Simulation summary

Hg$_{2}$Zn$_{5}$S$_{7}$ (I-4m2), -1% (001) biaxial strain / PBEsol+D3(BJ) / calculated band gap: 0.9 eV
LaPdSb$_{2}$ (P4/nmm) / HSE12 / calculated band gap: 0.0 eV